We ran HSE06 with a spin-orbit shift on a vertical tungsten disulfide/lead iodide heterostructure of monolayers and found that its theoretical energy gap of PbI2 is 2.450 eV and its theoretical energy gap of WS2 is 2.044 eV.

When ZrNCl on BiClTe is calculated with HSE06 with a spin-orbit shift, the theoretical energy gap of BiClTe is 1.337 eV and the theoretical energy gap of ZrNCl is 2.881 eV.

When a vertical hafnium disulfide/bismuth tellurochloride heterostructure of monolayers is calculated with HSE06 with a spin-orbit shift, the theoretical energy gap of BiTeCl is 1.337 eV and the theoretical energy gap of HfS2 is 2.007 eV.

When a vertical BiITe/zirconium nitride chloride heterostructure of monolayers is calculated with HSE06 with a spin-orbit shift, the theoretical energy gap of ZrNCl is 2.881 eV and the theoretical energy gap of BiITe is 0.974 eV.